First-principles data

Formula & Space group & System & Theory & Remark & Result \\
\hline
Y3MnAl3Si2 & P-62m & - & DFT-PBEsol & not the ground state & polycrystalline shear modulus in the Voigt-Reuss-Hill approximation 74.38 GPa; Hill Young's modulus E$_{H}$ 178.0 GPa; C11 174.3 GPa; C12 41.52 GPa; C13 68.07 GPa; C33 179.9 GPa \\
Ru$_{7}$Zr$_{4}$Si$_{6}$ & #229 & $\mathrm{Si_{Ru}}$[0] (12-fold site), 34-atom supercell, elemental reference states & DFT-HSE06 & doubtful: it includes the strain energy of another functional's geometry & formation energy -0.35 eV \\
Zn$_{2}$Rh$_{2}$Ba & #139 & (100) slab, 11.2 Å thick layer & DFT (LDA) & doubtful & average DOS within approximately ±0.2 eV of the Fermi level 0.726 states/eV per atom \\
Tl$_{2}$ScRbCl$_{6}$ & #146 & $\mathrm{Ni_{Tl}}$ (site 1 of 2), sublattice concentration 1/6 & PBEsol+DMFT & - & largest persistent d-electron local moment in the paramagnet 0.987 μ_B; highest instantaneous on-site magnetic moment of the d electrons 1.020 μ_B \\
TiNi2Cu & P4/mmm & neutral Ti-on-Ni antisite, 32-atom cell & DFT-r2SCAN & - & average DOS within approximately ±0.4 eV of the Fermi level 0.523 states/eV per atom; DOS spin polarization near E$_{F}$ 12.29 %; total magnetization of the cell 3.418 μ_B; maximum atom-resolved spin moment 1.066 μ_B \\
Ni$_{3}$Sc$_{2}$Si & #194 & - & DFT-HSE06 & doubtful: it includes the strain energy of another functional's geometry & E$_{form}$ -0.73 eV per atom \\
AlB$_{5}$N$_{6}$ & #156 & $\mathrm{Si_{B}}$ (site 3 of 5), 5% Si-doped & DFT-r2SCAN & - & total magnetization of the cell 1 μ_B; maximum atom-resolved spin moment 0.099 μ_B \\
TaWMo2S8 & Pm & neutral W-on-Mo antisite (site 2 of 2), 24-atom cell & HSE06+D3(BJ) & - & average DOS within approximately ±0.4 eV of the Fermi level 0.162 states/eV per atom \\
Bi$_{5}$Hf$_{4}$Sb$_{3}$ & #42 & - & DFT-r2SCAN & - & calculated band-gap energy 0.00 eV \\
AlPdZrLi & #216 & - & DD-RSH-CAM & - & calculated widest gap in the density of states around E$_{F}$ 0.857 eV; calculated HOMO-LUMO energy gap ΔE$_{HL}$ 0.857 eV \\
ZrGe$_{2}$Si$_{3}$N$_{8}$ & #44 & - & SCAN & - & calculated widest gap in the density of states around E$_{F}$ 2.411 eV; calculated HOMO-LUMO energy gap ΔE$_{HL}$ 2.411 eV \\
Al$_{2}$CuNiRu & #107 & (100) slab, 5.9 Å thick layer & DFT-HSE06 & doubtful: it includes the strain energy of another functional's geometry & surface energy 2.43 J/m2 \\
Sn$_{4}$S$_{5}$SeTe$_{2}$ & #6 & $\mathrm{Br_{S}}$ (site 5 of 5), sublattice concentration 1/10 & optPBE-vdW & - & average DOS within approximately ±0.4 eV of the Fermi level 0.282 states/eV per atom \\
CuF$_{3}$ & - & $\mathrm{V_{F}}$[0] in a sheet, 32-atom supercell & r²SCAN+D3(BJ)-ATM & - & total magnetization of the cell 15 μ_B; maximum atom-resolved spin moment 1.205 μ_B \\
Bi4Si3O12 & I-43d & Hf substituting for Bi, 1 in 8 & DFT-HSE06 & doubtful: it includes the strain energy of another functional's geometry & substitutional energy -3.47 eV \\
Al$_{3}$NiCoRu & #156 & $\mathrm{Pb_{Al}}$ (next to 6 Al, 3 Co, 2 Ni and 3 Ru), sublattice concentration 1/18 & DFT-PBEsol & - & average DOS within approximately ±0.4 eV of the Fermi level 0.489 states/eV per atom \\
CuPd$_{2}$Pt & #63 & (001) slab, 7.6 Å thick layer & DFT-HSE06 & - & calculated band-gap energy 0.00 eV \\
SnTi$_{2}$Pb$_{3}$O$_{9}$ & #25 & $\mathrm{V_{Ti}}$[0], 30-atom supercell & DFT-r2SCAN & - & average nearest-neighbor outward relaxation at the defect site 0.239 Å; largest host-atom relaxation distance 1.244 Å \\
trirutile VTa$_{2}$O$_{6}$ & - & $\mathrm{Te_{Ta}}$, sublattice concentration 1/8 & Hartree-Fock & not the ground state; doubtful: the moment doesn't fit the electron count, so bands are partly filled on this k-mesh & total magnetization of the cell 12 μ_B; maximum atom-resolved spin moment 2.516 μ_B \\
Ga3TeSeS & Cm & sheet, 1 layer & HISS+SOC & - & calculated band-gap energy 2.47 eV \\
Al$_{5}$NiMo$_{2}$ & #123 & - & MS-B86bl & - & average DOS within approximately ±0.4 eV of the Fermi level 0.640 states/eV per atom \\
Mo$_{2}$AsS$_{2}$ & #11 & (010) slab, 4.7 Å thick layer & PET-OMAD-S (machine-learned potential) & - & surface energy 1.28 J/m2 \\
ZnCoSrP & #129 & - & HSEsol & - & calculated band-gap energy 0.00 eV \\
ThCs$_{2}$I$_{6}$ & #164 & (10-10) slab, 7.2 Å thick layer & HISS+SOC & - & calculated direct gap E$_{g}$,dir 4.320 eV \\